- TiSn4Se10 (titanium tin selenide) in P-3m1: OFR2 calculated widest gap in the density of states around E_F 0.279 eV, calculated occupied-unoccupied gap 0.279 eV
- Fr2KFeF6 (francium potassium iron fluoride) in Fm-3m: PBE0 calculated widest gap in the density of states around E_F 5.962 eV, calculated occupied-unoccupied gap 5.962 eV, largest atomic spin magnetic moment 4.347 Bohr magnetons